DFT results

| compound | space group | case | theory | result |
|---|---|---|---|---|
| BaSrCa2Sb2O | I4mm | -1.2% isotropic strain within the (001) plane | r²SCAN | calculated band gap 0.95 eV |
| CsMg4SbBi2 | P4/mmm | - | SevenNet-l3i5 (machine-learned potential) | cell volume per atom 33.2 Å³ per atom |
| WMo5 | P-3m1 | - | AM05 | DOS within ~0.2 eV of EF 0.592 states/eV per atom |
| Nb5Ga | P2/m | uniaxial [100] strain of +1.5% | optB88-vdW | DOS within ~0.2 eV of EF 0.865 states/eV per atom; strain energy per atom 1.308 meV per atom; uniaxial tensile stress (negative in compression) 1.821 GPa |